We ran r2SCAN+rVV10 on perovskite NaTaO3 (stress-free, space group Pnma) (remark: not checked against measurements) and found that its CN_eff(Ta) is 6, its maximum Ta displacement from the ideal position is 0.00 Å and its maximum O displacement from the ideal position is 0.43 Å.

When the aqueous reaction in which a water molecule, assisted by NH₃, cleaves the Si-F bond of Si(OH)₃-F (3 further explicit waters, etchant at 1 mol/L, associative path) is calculated with ωB97M-V/C-PCM//B3LYP-D4 (remark: this method missed its lab check; the change with temperature is unreliable), the log10 of the reaction rate per bond in 1/s from the Eyring equation at 80 °C with 1 M etchant is 4.9.

We ran transition-state theory on r2SCAN+rVV10 on the reaction O-[C5H13O2Si]* + MoO2Cl2 → O-MoOCl2(O[C5H13O2Si])* at a full inhibitor layer of trimethoxy(propyl)silane (bound by Si(nPr)(OMe)3 + H* → SiC5H13O2* + CH4O; 1.6 per nm²) on amorphous Ta2O5 with 4.7 OH per nm² (1.27 nm² cell, gas at 10 Pa) (remark: not checked against measurements; one patch of a glass that a learned potential made; the product can fall back, so it assumes a further step that takes 1 s; the slab has a lower form; with estimated vibrations) and found that its lg(r_net / s⁻¹) per site, competing pathways excluded, T = 250 °C is -7.6, its lg(r_net / s⁻¹) per site, competing pathways excluded, T = 400 °C is -9.0 and its lg(r_net / s⁻¹) per site, competing pathways excluded, T = 550 °C is -9.8.

We ran r2SCAN+rVV10 on the β-Si₃N₄(0001) surface bearing 6.0 NH₂ and 6.0 NH per nm², with adsorbed SiH₂Cl₂ (coverage 0.67 per nm², intact) and found that its shortest non-bonded adsorbate Si to surface N distance is 3.04 Å, its largest Δr(Si–Cl) upon adsorption is 0.029 Å and its largest Δr(Si–H) upon adsorption is -0.020 Å.

We ran DFT-r2SCAN on an O atom (bonded to 3 Ga; 2.59 Å from the defect) at an O vacancy (charge +2; the missing O was bonded to 3 Ga; nearest metals Ga at 2.3 Å, Ga at 2.4 Å, Ga at 2.7 Å, Ga at 3.0 Å and Ga at 3.3 Å) in amorphous Ga2O3 (remark: not checked against measurements; a learned potential made the glass; without the cell's charged background, about 0.2 eV higher per unit of positive charge; with the core hole its sign may differ) and found that its initial-state O 1s core-level shift (CLS) from the mean O binding energy in the defect-free film is 0.85 eV and its O 1s binding energy shift without final-state effects, relative to the same atom in the absence of the defect is 0.51 eV.

We ran r2SCAN+rVV10 on rev-vdW-DF2 geometries on Fe adatom on free-standing O-doped 1H-TaS₂ monolayer (one upper-face S replaced by O) (remark: this method missed its lab check; noisy, as this method makes the sheet falsely magnetic) and found that its E_bind at the most favourable binding site, free-atom reference, positive when bound is 3.67 eV and its energy change from an adatom on the pristine sheet to the most stable site is 0.29 eV.

When the Si₄O₅N₂/Si(001) heterostructure (interface 1) is calculated with TASK (remark: one small model of the interface; the same calculation in HSE06 missed its lab check), the valence-band offset between Si and amorphous Si₄O₅N₂, positive when the Si VBM is higher is 2.37 eV and the E_CBM(a-Si₄O₅N₂) − E_CBM(Si) is 3.25 eV.

When an O atom (bonded to 2 Si at 1.62 to 1.64 Å with an angle of 134°; 6.0 Å into the amorphous SiO2 from the interface at the C face (000-1) of 4H-SiC) in a stack of nitrided SiO2 on the polar faces of 4H-SiC is calculated with PBEsol ΔSCF on HSE06 geometries (remark: atoms' shifts narrowly missed their lab check; one small model of the interface), the O 1s core-level shift with respect to the mean binding energy in the a-SiO₂ interior is 0.13 eV, the initial-state (IS) term of the O 1s core-level shift (CLS) with the mean line inside the amorphous SiO₂ taken as zero is 0.07 eV and the ΔBE(O 1s) from final-state screening (vs. a-SiO₂ interior average) is 0.06 eV.

When CHCCHCO on Co(0001) is calculated with detailed balance with unit sticking on r2SCAN+rVV10//rev-vdW-DF2 (remark: the same calculation in rev-vdW-DF2 missed its lab check on binding energies), the log10 of the rate constant for desorption in s⁻¹ at 200 °C is -22.8, the log10 of the rate constant for desorption in s⁻¹ at 300 °C is -15.4 and the log10 of the rate constant for desorption in s⁻¹ at 400 °C is -10.3.

When (tert-butyl)phosphine adsorbed on amorphous HfO₂ surface bearing 6.7 OH groups per nm² (1.19 nm² cell) is calculated with HSE06-D3(BJ)//r2SCAN+rVV10 (remark: not checked against measurements; one patch of a glass that a learned potential made), the adsorption energy of the intact molecule, negative when bound is -1.22 eV.

We ran LAK on YPd₃S₄ (Pm3̄n) (r2SCAN structure) and found that its product of bulk resistivity and electron mean free path, ρ₀λ, for constant mean free path is 28.8 ×10⁻¹⁶ Ω m².

When the band of the Hf-N stretch of NH2 bonded to Hf and N (mixed with the skeletal bend at NH bonded to Hf and N; one mode per cell) at the reacting site after the step O-HfCl3* + N2H4 → O-HfCl2(NHNH2)* + HCl (earlier: HfCl4 binds at O-H and loses Cl as HCl) on hydroxylated α-cristobalite SiO₂(101) (single silanols, 4.9 OH/nm²) (1.6 nm² cell) is calculated with r2SCAN+rVV10 (remark: the product may have lower forms), the average interatomic distance in the bonds that stretch is 2.276 Å and the longitudinal interatomic force constant (Cartesian IFC) of the bond is 6.0 eV/Å².

We ran ωB97M-V//r2SCAN+rVV10 on the reaction HfCp(OMe)3 → Hf(C5H5)(OMe)2* + OMe* (HfCp(OMe)3 = (cyclopentadienyl)trimethoxohafnium) on amorphous Al₂O₃ surface bearing 7.2 OH groups per nm² (1.11 nm² cell) (remark: not checked against measurements; one patch of a glass that a learned potential made; the slab has a lower form) and found that its energy of the adsorbed products relative to the separated reactants is -1.99 eV.

When the reaction ScCp2* → Sc(cyclo[CCHCHCHCH])(Cp)* + H* on Al/Sc-terminated Al3Sc(111) is calculated with rev-vdW-DF2 (remark: this method puts whole depositions too far uphill), the ΔE_rxn (species adsorbed separately) is -0.42 eV.

We ran optB88-vdW//rev-vdW-DF2 on the surface reaction RhF* + H* = Rh* + HF* on the (111) facet of Rh (remark: this method puts whole depositions too far uphill) and found that its ΔE_rxn (species adsorbed separately) is 0.80 eV.

We ran LAK on r2SCAN geometries on an O atom (bonded to 1 In and 2 Ga; 1.83 Å from the defect) at interstitial H (charge -1; as a hydroxyl; nearest metals In at 2.7 Å, In at 2.7 Å, In at 2.7 Å, Ga at 2.8 Å and In at 3.2 Å) in amorphous In-Ga-O with In:Ga = 3:1 (remark: such values missed their lab check; a learned potential made the glass; metals trap two of the electrons, and in HSE06 such forms are almost never as stable as charge +1; includes a lasting rearrangement of the glass) and found that its C_Q(¹⁷O) is 3.90 MHz.

We ran DFT (LDA) on silicon-alloyed rutile TiO₂ containing 1 Si in place of Ti per 8 formula units ((101) film clamped to the lattice of IrO2, space group P-1, the ideal rutile cell's axes, single domain at 0 K and fixed strain) (remark: the same calculation in r2SCAN+rVV10 missed its lab check; undoped rutile TiO2 comes out much too soft) and found that its secant permittivity along the film normal between ±1 MV/cm is 110, its through-thickness polarization induced by a 1 MV/cm field is 9.69 μC cm⁻² and its stored energy density at an out-of-plane field of 1 MV/cm is 4.74 J/cm³.

When CoSi₂ (Fm3̄m) (fluorite-type structure, in compression along [100], other stresses relaxed) is calculated with DFT-r2SCAN, the dilatation ΔV/V0 at an applied compressive strain of 0.8% is -0.2 %, the dilatation ΔV/V0 at an applied compressive strain of 2% is -0.5 %, the dilatation ΔV/V0 at an applied compressive strain of 4% is -1.0 %, the dilatation ΔV/V0 at an applied compressive strain of 6% is -1.6 %, the dilatation ΔV/V0 at an applied compressive strain of 8% is -2.2 % and the dilatation ΔV/V0 at an applied compressive strain of 10% is -2.9 %.

We ran rev-vdW-DF2 on one Fe atom on free-standing pristine monolayer 1H-NbS2 (where it lands, in a periodic sheet of 48 atoms) and found that its electron work function at the surface on the atom's side is 5.85 eV.

We ran DFT-PBEsol on La-doped anatase TiO₂ with 2 La substituting for Ti and 1 oxygen vacancy per 16 formula units (lowest arrangement found, stress-free, space group P1) (remark: not checked against measurements; the anatase cell is partly reconstructed; functionals give different space groups) and found that its calculated energy gap is 2.15 eV.

When an isolated system of one neutral silver atom and one neutral rhenium atom (lowest electronic state found, classical scattering by the repulsive part of the potential, by centre-of-mass energy) is calculated with scalar-relativistic r2SCAN (remark: not checked against measurements), the momentum-transport cross section for collisions at 100 eV is 5.18 Å², the momentum-transport cross section for collisions at 300 eV is 3.40 Å², the momentum-transport cross section for collisions at 1000 eV is 2.01 Å² and the momentum-transport cross section for collisions at 3000 eV is 1.14 Å².

When the gas-phase dissociation C3H6⁺ → allyl + H⁺ (parent molecule: propene, allyl: allyl radical) is calculated with ωB97M-V//ωB97X-D3(BJ) (remark: not checked against measurements), the dissociation energy at 0 K is 7.71 eV.

When Ru(acac) adsorbed on Ru(10-11) (acac: acetylacetonate) is calculated with rev-vdW-DF2 (remark: close to its periodic image, so may depend on the cell's size), the shortest bond from adsorbate Ru to surface Ru is 2.46 Å, the nearest-neighbour C_ads–Ru_surf distance is 2.20 Å, the nearest-neighbour O_ads–Ru_surf distance is 2.10 Å, the longest carbon-carbon bond length in the adsorbate is 1.51 Å, the internal Ru-O bond length of the adsorbate is 2.02 Å and the d_max(C-O) within the adsorbate is 1.40 Å.

When the gas-phase dissociative electron attachment e⁻ + ReI4 → ReI3⁻ + I is calculated with B2GP-PLYP-D3(BJ)//ωB97X-D3(BJ) (remark: not checked against measurements), the Eth (thermochemical, 0 K) is -0.18 eV.